DFT results

monoclinic CoRh₅Sn₄Y₄ in Pm, monoclinic, in the unit cell of Sc₄CoRh₅Sn₄ | DFT (PBEsol) | average nearest-neighbor distance: 2.665 Å | first-shell ⟨d⟩ at the Y site: 2.939 Å
Ti2Pd3NiGe3 in Amm2, -2.25% biaxial strain in the (001) plane, other dimensions held | r2SCAN meta-GGA | average nearest-neighbor distance: 2.503 Å | shortest Ni nearest-neighbour distance: 2.476 Å | largest Ni–ligand distance in the first coordination shell: 2.487 Å
tetragonal Ca₂In₉Sc in I4/mmm, tetragonal, in the unit cell of Ca₂LaIn₉ | DFT (PBEsol) | average nearest-neighbor distance: 3.249 Å | mean distance d_avg of the 12 nearest atoms from the Sc site: 3.267 Å
triclinic C₆H₁₆O₁₄ in P-1, triclinic, (001)-plane biaxial strain: -1.5%, cell clamped out of plane | rVV10 | average nearest-neighbor distance: 1.063 Å | shortest H nearest-neighbour distance: 0.984 Å | largest H–ligand distance in the first coordination shell: 1.017 Å
monoclinic C₅H₅I₃GaN in P2₁/c, monoclinic, in the unit cell of C₅H₅Br₃GaN | rVV10 | average nearest-neighbor distance: 1.458 Å | first-shell ⟨d⟩ at the I site: 2.544 Å
monoclinic CoPd₆PtSi₈ in Pm, monoclinic, in the unit cell of CoPtNi₆Si₈ | DFT (PBEsol) | average nearest-neighbor distance: 2.298 Å | mean distance d_avg of the 10 nearest atoms from the Pd site: 2.497 Å
tetragonal BaCu₂O₂ in I4₁/amd, tetragonal, (001)-plane biaxial strain: +3%, cell clamped out of plane | r2SCAN meta-GGA | average nearest-neighbor distance: 2.008 Å | largest Ba–ligand distance in the first coordination shell: 2.952 Å
SeBr3 in Cm, on the lattice of TeBr3 | HSE06+D3 | average nearest-neighbor distance: 2.459 Å | mean distance d_avg of the 5 nearest atoms from the Se site: 2.536 Å
Sr6Pt2Au in P-31m, +2.4% biaxial strain in the (0001) plane, other dimensions held | r2SCAN meta-GGA | average nearest-neighbor distance: 3.070 Å | shortest Sr nearest-neighbour distance: 3.049 Å | largest Sr–ligand distance in the first coordination shell: 3.238 Å
orthorhombic Co₃MnSc₂ in Cmmm, orthorhombic, in the unit cell of Sc₂MnRh₃ | DFT (PBEsol) | average nearest-neighbor distance: 2.605 Å | first-shell ⟨d⟩ at the Co site: 2.860 Å
monoclinic NbPt₂S₄Te₂ in C2/m, monoclinic, in the unit cell of VPt₂S₄Te₂ | r2SCAN+D3(BJ) | average nearest-neighbor distance: 2.469 Å | mean distance d_avg of the 2 nearest atoms from the Nb site: 2.463 Å
tetragonal AsCuHfSi in P4/nmm, tetragonal, applied [001]–[100] shear of +1.5% | r2SCAN meta-GGA | average nearest-neighbor distance: 2.566 Å | shortest Cu nearest-neighbour distance: 2.488 Å | largest Cu–ligand distance in the first coordination shell: 2.575 Å
trigonal Au₂Hg₂Pb₃Sb₄ in P-3m1, trigonal, in the unit cell of Ca₃Au₂Hg₂Sb₄ | r2SCAN meta-GGA | average nearest-neighbor distance: 2.907 Å | first-shell ⟨d⟩ at the Pb site: 3.508 Å
cubic CGd₃Sn in Pm-3m, cubic, in the unit cell of Gd₃SnO | DFT (PBEsol) | average nearest-neighbor distance: 2.579 Å | mean distance d_avg of the 6 nearest atoms from the C site: 2.382 Å
tetragonal AgSc₄Zr in P4/mmm, tetragonal, (001)-plane biaxial strain: +2.4%, cell clamped out of plane | r2SCAN meta-GGA | average nearest-neighbor distance: 3.108 Å | shortest Zr nearest-neighbour distance: 3.234 Å | largest Zr–ligand distance in the first coordination shell: 3.318 Å
monoclinic C₃Hf₃NV in Cm, monoclinic, in the unit cell of Ti₃VC₃N | r2SCAN meta-GGA | average nearest-neighbor distance: 2.102 Å | mean distance d_avg of the 6 nearest atoms from the Hf site: 2.160 Å
cubic Mo₂Ta in Fd-3m, cubic | r2SCAN meta-GGA | average nearest-neighbor distance: 2.770 Å | a: 7.408 Å | mean distance d_avg of the 6 nearest atoms from the Mo site: 2.619 Å
monoclinic aluminum niobate, uniaxially strained by +1.6% along [010], zero transverse strain | r2SCAN meta-GGA | average nearest-neighbor distance: 1.865 Å | shortest Al nearest-neighbour distance: 1.842 Å | largest Al–ligand distance in the first coordination shell: 1.960 Å
orthorhombic AsNbV₂ in Cmcm, orthorhombic, in the unit cell of NbV₂P | r2SCAN meta-GGA | average nearest-neighbor distance: 2.454 Å | mean distance d_avg of the 9 nearest atoms from the As site: 2.483 Å
monoclinic chromium(II) diphosphate in P2₁/c, monoclinic, in the unit cell of Co₂P₂O₇ | r2SCAN meta-GGA | average nearest-neighbor distance: 1.598 Å | mean distance d_avg of the 6 nearest atoms from the Cr site: 2.134 Å
orthorhombic As₂CsMg₃PZn in Pmm2, orthorhombic, (010)-plane biaxial strain: -1.5%, cell clamped out of plane | r2SCAN meta-GGA | average nearest-neighbor distance: 2.710 Å | shortest Zn nearest-neighbour distance: 2.470 Å | largest Zn–ligand distance in the first coordination shell: 3.165 Å
monoclinic AgAu₂Cu₂Sn₂ in C2/m, monoclinic, in the unit cell of Au₂AgCu₂Ga₂ | r2SCAN meta-GGA | average nearest-neighbor distance: 2.621 Å | mean distance d_avg of the 13 nearest atoms from the Sn site: 2.842 Å
monoclinic BaGeLi₂SSe₂Te in Cm, monoclinic, in the unit cell of Li₂BaSiSTeSe₂ | HSE06 hybrid DFT | average nearest-neighbor distance: 2.466 Å | mean distance d_avg of the 4 nearest atoms from the Ge site: 2.369 Å
monoclinic AlCo₂NiPt₂ in C2/m, monoclinic, uniaxially strained by +3% along [001], zero transverse strain | DFT (PBEsol) | average nearest-neighbor distance: 2.561 Å | shortest Al nearest-neighbour distance: 2.540 Å | largest Al–ligand distance in the first coordination shell: 2.686 Å
hexagonal PtTe in P6₃/mmc, hexagonal, in the unit cell of MgTe | r2SCAN meta-GGA | average nearest-neighbor distance: 2.972 Å | mean distance d_avg of the 6 nearest atoms from the Pt site: 2.972 Å
orthorhombic SeSn₃Te₂ in Pmmn, orthorhombic, in the unit cell of Ge₃SeTe₂ | DFT (PBEsol) | average nearest-neighbor distance: 2.863 Å | mean distance d_avg of the 6 nearest atoms from the Sn site: 2.910 Å
Zn2In2S5 in R3m, -2.25% biaxial strain in the (11-20) plane, other dimensions held | HSE06+D3 | average nearest-neighbor distance: 2.353 Å | shortest S nearest-neighbour distance: 2.219 Å | largest S–ligand distance in the first coordination shell: 2.556 Å
orthorhombic lanthanum tantalate in Pbca, orthorhombic, (001)-plane biaxial strain: +2.4%, cell clamped out of plane | HSE06 hybrid DFT | average nearest-neighbor distance: 2.027 Å | shortest Ta nearest-neighbour distance: 1.905 Å | largest Ta–ligand distance in the first coordination shell: 2.176 Å
SnS in Imm2, +2% uniaxial strain along [001] | rev-vdW-DF2 (remark: doubtful: the cell may not be fully relaxed) | average nearest-neighbor distance: 2.891 Å | shortest Sn nearest-neighbour distance: 2.891 Å | largest Sn–ligand distance in the first coordination shell: 2.955 Å
tetragonal Cl₂Rb in I4/mmm, tetragonal, (110)-plane biaxial strain: +3%, cell clamped out of plane | HSE06 hybrid DFT | average nearest-neighbor distance: 2.769 Å | shortest Cl nearest-neighbour distance: 2.036 Å | largest Cl–ligand distance in the first coordination shell: 2.992 Å
cubic Ba₂LaO₆Sb in Fm-3m, cubic, in the unit cell of Ba₂DySbO₆ | DFT (PBEsol) | average nearest-neighbor distance: 2.190 Å | mean distance d_avg of the 6 nearest atoms from the La site: 2.252 Å
monoclinic ordered WSe₁.₂₅Te₀.₇₅ in Cm, monoclinic, uniaxially strained by +3.6% along [010], zero transverse strain | r2SCAN+D3(BJ) | average nearest-neighbor distance: 2.575 Å | shortest Te nearest-neighbour distance: 2.709 Å | largest Te–ligand distance in the first coordination shell: 2.732 Å